crystal  symmetry  case  functional  isotropic part of the surface stress tensor (positive for tension) [N/m]
(001)-oriented Pt3Si surface  C2/m  terminated by half a layer of Pt over Pt  r²SCAN  2.0
(110)-oriented Ca5Ag4Zn surface  P4/mmm  terminated by Ca5Ag4Zn over Ca5Ag4Zn  r²SCAN  0.5
tin triphosphide (SnP3)  R-3m  (10-11) surface plane, terminated by SnP over 2 P  r²SCAN  0.4
(001)-oriented BaMnSb2 surface  I4/mmm  terminated by half a layer of Sb over Ba  r2SCAN+rVV10  0.1
Ta3Zn2N  P4132  (100) surface, ending in half a plane of TaN over Zn  r²SCAN  2.3
LiTaO2  P63/mmc  (10-10) surface, ending in Ta (out of TaO2) over 2 O (out of TaO2) and 2 Li  r²SCAN  3.0
(100)-oriented Nb4CuSi surface  P4/mcc  terminated by half a layer of Cu over Nb  r²SCAN  3.7
ZrCr5P3  P21/m  (100) surface, ending in Cr over P  r²SCAN  0.8